First-principles data

With DFT-r2SCAN, we obtain for trigonal Zn₂SO [P3m1] (remark: doubtful: it includes the strain energy of another functional's geometry) an energy of mixing from ZnO and ZnS in the P63mc structure of 149.3 meV/atom.